Calculations on the reaction O-[C4H12NSi]* + WCl5 → O-WCl4* + [C4H12NSi]Cl at a full inhibitor layer of bis(dimethylamino)dimethylsilane (bound by SiMe2(NMe2)2 + H* → SiC4H12N* + C2H7N; 1.8 per nm²) on amorphous Al2O3 with 7.2 OH per nm² (1.11 nm² cell, gas at 10 Pa) with transition-state theory on optB88-vdW//r²SCAN+rVV10 (remark: not checked against measurements; from a constrained structure, not a true saddle; one patch of a glass that a learned potential made; the slab has a lower form; the true top may be higher; with estimated vibrations) yield an Arrhenius parameter E_a for the rate constant from the adsorbed state at 400 °C of 0.49 eV, a log10 of the surface reaction rate constant relative to the adsorbed state, k in s⁻¹, T = 400 °C of 9.6, a log10 of the reverse rate constant in s⁻¹ at 400 °C of 7.6 and a log10 of the reactive sticking probability at 400 °C of -1.9.

Calculations on the reaction RuCpEt(CO)2 → RuC9H10O2* (in which the surface's Si-N bond parts; RuCpEt(CO)2 = dicarbonyl(cyclopentadienyl)(ethyl)ruthenium) on amorphous Si3N4 surface with 4.3 NH2 nm⁻² and 4.3 NH nm⁻² (1.16 nm² supercell, gas pressure 10 Pa) with transition-state theory on optB88-vdW//r²SCAN+rVV10 (remark: r2SCAN+rVV10 missed its lab check on sticking probabilities; its edge-sharing tetrahedra may be unusually reactive; one patch of a glass that a learned potential made; the slab has a lower form) yield an Arrhenius parameter E_a for the rate constant from the adsorbed state at 250 °C of 1.14 eV, a log10 of the surface reaction rate constant relative to the adsorbed state, k in s⁻¹, T = 250 °C of 0.1, a log10 of the reverse rate constant in s⁻¹ at 250 °C of 2.1 and a log10(r_fwd / s⁻¹) per site at 250 °C, reverse reaction neglected of -5.5.

Calculations on the reaction SiMe3(OMe) → C4H11OSi* + H* (by C-H scission; SiMe3(OMe) = methoxytrimethylsilane) on bare W(110) surface (1.13 nm² supercell, gas pressure 10 Pa) with transition-state theory on r²SCAN+rVV10 (remark: this method missed its lab check on sticking probabilities) yield an Arrhenius parameter E_a for the rate constant from the adsorbed state at 250 °C of 0.22 eV, a lg(A/s⁻¹) for the forward reaction of the adsorbed reactant, T = 250 °C of 12.4, a log10 of the surface reaction rate constant relative to the adsorbed state, k in s⁻¹, T = 250 °C of 10.4, a log10 of the reverse rate constant in s⁻¹ at 250 °C of -1.9 and a log10 of the reactive sticking probability at 250 °C of 0.0.

With transition-state theory on HSE06-D3(BJ)//r²SCAN+rVV10, we obtain for the reaction OH* + toluidine → C7H8N* + H2O (toluidine = p-toluidine) on methylated a-SiO2 slab modeling SiOCH, bearing 2.8 Si-CH3 groups and 1.4 OH groups per nm² (1.45 nm² supercell, gas pressure 10 Pa) (remark: r2SCAN+rVV10 missed its lab check on sticking probabilities; one patch of a glass that a learned potential made; the slab may have a lower form) an Arrhenius parameter E_a for the rate constant from the adsorbed state at 250 °C of 1.90 eV, a log10 of the surface reaction rate constant relative to the adsorbed state, k in s⁻¹, T = 250 °C of -6.3, a log10 of the reverse rate constant in s⁻¹ at 250 °C of 0.3 and a log10 of the reactive sticking probability at 250 °C of -14.6.

Calculations on the reaction [C4H10O3P]* + MoO2Cl2 → Cl* + [C4H10O3P]MoO2Cl* at a full inhibitor layer of butylphosphonic acid (bound by BuPO3H2 → PC4H10O3* + ½ H2; 5.4 per nm²) on bare Cu(111) (1.48 nm² cell, gas at 10 Pa) with transition-state theory on rev-vdW-DF2//r²SCAN+rVV10 (remark: not checked against measurements; a higher saddle may lie on the way; from a constrained structure, not a true saddle; the top may be a constrained point on the way into the layer; with estimated vibrations) yield an Arrhenius parameter E_a for the rate constant from the adsorbed state at 400 °C of 1.68 eV, a log10 of the surface reaction rate constant relative to the adsorbed state, k in s⁻¹, T = 400 °C of 0.4 and a log10(r_fwd / s⁻¹) per site at 400 °C, reverse reaction neglected of -10.7.

Calculations on the reaction Hf(OiPr)4 → C12H27HfO4* + H* (by C-H scission; Hf(OiPr)4 = tetraisopropoxohafnium) at a full inhibitor layer of butanethiol (bound by BuSH → C4H9S* + ½ H2; 5.7 per nm²), less one molecule per cell, on bare Ru(0001) surface (1.57 nm² supercell, gas pressure 10 Pa) with transition-state theory on rev-vdW-DF2//r²SCAN+rVV10 (remark: not checked against measurements; an unconfirmed saddle; with estimated vibrations) yield an Arrhenius parameter E_a for the rate constant from the adsorbed state at 250 °C of 1.14 eV, a log10 of the surface reaction rate constant relative to the adsorbed state, k in s⁻¹, T = 250 °C of 0.4, a log10 of the reverse rate constant in s⁻¹ at 250 °C of 9.7 and a log10 of the reactive sticking probability at 250 °C of -12.4.

Calculations on the reaction [C2H3O2]* + Ru(C6H6)(chd) → [C2H3O2]Ru(C6H6)* + chd (Ru(C6H6)(chd) = (benzene)(1,3-cyclohexadiene)ruthenium) at a full inhibitor layer of acetic acid (bound by AcOH → C2H3O2* + ½ H2; 5.6 per nm²) on clean TiN(100) surface (1.78 nm² supercell, gas pressure 10 Pa) with transition-state theory on rev-vdW-DF2//r²SCAN+rVV10 (remark: not checked against measurements; a higher saddle may lie on the way; from a constrained structure, not a true saddle; the constraint may raise the top; with estimated vibrations) yield an Arrhenius parameter E_a for the rate constant from the adsorbed state at 250 °C of 4.51 eV, a log10 of the surface reaction rate constant relative to the adsorbed state, k in s⁻¹, T = 250 °C of -30.5 and a log10 of the reactive sticking probability at 250 °C of -45.3.

Calculations on the reaction C5H7N2* + H2 → IMe + H* at a full inhibitor layer of 1,3-dimethylimidazol-2-ylidene (bound by IMe → C5H7N2* + ½ H2; 2.6 per nm²) on bare Mo(110) surface (1.54 nm² supercell, gas pressure 10 Pa) with transition-state theory on rev-vdW-DF2//r²SCAN+rVV10 (remark: r2SCAN+rVV10 missed its lab check on layers' densities and losses; a lower path may exist; the saddle may be that of another motion) yield an Arrhenius parameter E_a for the rate constant from the adsorbed state at 250 °C of 0.75 eV, a log10 of the surface reaction rate constant relative to the adsorbed state, k in s⁻¹, T = 250 °C of 3.5, a log10 of the reverse rate constant in s⁻¹ at 250 °C of 0.2 and a log10 of the reactive sticking probability at 250 °C of -15.9.

With transition-state theory on optB88-vdW//r²SCAN+rVV10, we obtain for the reaction O-H* + Hf(MeCp)2Me(OMe) → O-Hf(MeCp)2Me* + MeOH (Hf(MeCp)2Me(OMe) = methoxo(methyl)bis(methylcyclopentadienyl)hafnium) at a full inhibitor layer of (dimethylamino)trimethylsilane (bound by SiMe3(NMe2) + H* → SiC3H9* + C2H7N; 2.5 per nm²) on a-HfO2 slab with 6.7 surface OH per nm² (1.19 nm² supercell, gas pressure 10 Pa) (remark: not checked against measurements; a surface atom is drawn up, over an unknown barrier; an unconfirmed saddle; one patch of a glass that a learned potential made; with estimated vibrations) an Arrhenius parameter E_a for the rate constant from the adsorbed state at 250 °C of 2.23 eV, a log10 of the surface reaction rate constant relative to the adsorbed state, k in s⁻¹, T = 250 °C of -10.6, a log10 of the reverse rate constant in s⁻¹ at 250 °C of 9.8 and a log10 of the reactive sticking probability at 250 °C of -20.0.

Calculations on the reaction Si-H* + Hf(MeCp)2Me2 → Si-Hf(MeCp)2Me* + CH4 (Hf(MeCp)2Me2 = dimethylbis(methylcyclopentadienyl)hafnium) on H/Si(100)-(2×1) at one H per dimer atom (1.18 nm² supercell, gas pressure 10 Pa) with transition-state theory on ωB97M-V//r²SCAN+rVV10 (remark: r2SCAN+rVV10 missed its lab check on sticking probabilities; crowded by its periodic images) yield an Arrhenius parameter E_a for the rate constant from the adsorbed state at 250 °C of 1.26 eV and a log10 of the surface reaction rate constant relative to the adsorbed state, k in s⁻¹, T = 250 °C of -0.4.

Calculations on the reaction O-H* + MoCl5 → O-MoCl4* + HCl at a full inhibitor layer of ethanol (bound by EtOH + OH* → C2H5O* + H2O; 3.4 per nm²), less one molecule per cell, on amorphous MoO3 with 4.1 OH per nm² (a model of molybdenum's native oxide) (1.46 nm² cell, gas at 10 Pa) with transition-state theory on optB88-vdW//r²SCAN+rVV10 (remark: not checked against measurements; a structure isn't fully relaxed; from a constrained structure, not a true saddle; its electronic state is in doubt; one patch of a glass that a learned potential made; the top may be a constrained point on the way into the layer; with estimated vibrations) yield an Arrhenius parameter E_a for the rate constant from the adsorbed state at 400 °C of 0.52 eV, a log10 of the surface reaction rate constant relative to the adsorbed state, k in s⁻¹, T = 400 °C of 10.0, a log10 of the reverse rate constant in s⁻¹ at 400 °C of 13.1 and a log10 of the reactive sticking probability at 400 °C of 0.0.